Q: What does r²SCAN+rVV10 give for the (001) surface plane of TiAl2PbO6 (space group C2/c, No. 15) (8.3 Å film)?
A: The γ_surf is 1.21 J m⁻².

Q: What does HSE06 give for P on the Sb site (site 2 of 3) in δ-Sb2Te (1 in 24) (remark: doubtful: it includes the strain energy of another functional's geometry)?
A: The ΔE_sub is 0.90 eV.

Q: What does PBEsol give for the (001) surface plane of Pt5RhTa6 (space group Immm, No. 71) (5.9 Å film)?
A: The γ_surf is 2.78 J m⁻².

Q: What does DD-RSH-CAM give for Pd substituting for Ti in ilmenite-type ZnTiO3 (space group R-3) (1 in 8)?
A: The calculated largest gap near EF is 5.057 eV and the calculated energy gap between occupied and unoccupied states is 5.057 eV.
Experimentally, undoped ZnTiO3 (R-3) has a band gap of 3.1 eV.

Q: What does HSE06 give for GaCo3Y4 (space group Pmm2, No. 25) (remark: doubtful: it includes the strain energy of another functional's geometry)?
A: The ΔHf is -0.20 eV/atom.

Q: What does r2SCAN give for Au on the Rh site (next to 2 Al and 10 Rh) in AlRh7 (space group Fm-3m, No. 225) (1 in 28)?
A: The unit-cell edge length a is 7.608 Å, the average bond length at the dopant site (12 nearest neighbors) is 2.730 Å and the atomic volume change ΔΩ/Ω0 is 0.823 %.

Q: What does SCAN give for Al3NiCuIrY3 (space group P-6, No. 174) (remark: doubtful: it includes the strain energy of another functional's geometry)?
A: The ΔHf is -0.75 eV/atom.

Q: What does MACE-MPA-0+D3(BJ) (machine-learned potential) give for the (11-20) surface plane of Cu2ScYO4 (space group P-3m1, No. 164) (5.0 Å film)?
A: The γ_surf is 1.30 J m⁻².

Task: estimate the HSEsol result for a slab model of the (10-10) surface of AgZr2Sc6 (about 15 Å thick (on the ordered crystal's own axes), with Y for the outermost Sc).
Answer: mean density of states in a window of roughly ±0.2 eV centred on EF 1.033 states/eV per atom

Q: What does OFR2 give for a neutral P antisite on the Al site in AlGa2InP4 (space group P3m1, No. 156) (32-atom cell, from the pure elements) (remark: doubtful: it includes the strain energy of another functional's geometry)?
A: The formation energy is 2.92 eV.

Task: estimate the r2SCAN result for Ru6TiHfC (space group F-43m, No. 216).
Answer: volume 13.7 Å3/atom

Task: estimate the r²SCAN+SOC result for ZnIr4Ca2Ge3 (space group P-4m2, No. 115).
Answer: mean density of states in a window of roughly ±0.4 eV centred on EF 0.371 states/eV per atom

Q: What does HSE06 give for W substituting for Bi in Bi2Ge3O9 (space group P63/m) (1 in 4)?
A: The unit-cell edge length a is 6.899 Å, the c is 10.04 Å, the average bond length at the dopant site (3 nearest neighbors) is 1.996 Å and the atomic volume change ΔΩ/Ω0 is -4.112 %.

Task: estimate the sX-LDA result for Sr2H3NO6 (space group P-62m).
Answer: calculated largest gap near EF 4.925 eV and calculated energy gap between occupied and unoccupied states 4.925 eV

Task: estimate the MACE-MPA-0+D3(BJ) (machine-learned potential) result for In4Zn2SeS7 (space group Pm, No. 6).
Answer: volume 23.2 Å3/atom

Q: What does optPBE-vdW give for Nb on the Ta site (next to 7 Al, 5 Cu, 1 Ta and 3 W) in Al4Cu4WTa3 (space group Cm, No. 8) (1 in 9) (remark: doubtful: it includes the strain energy of another functional's geometry)?
A: The ΔE_sub is -0.11 eV.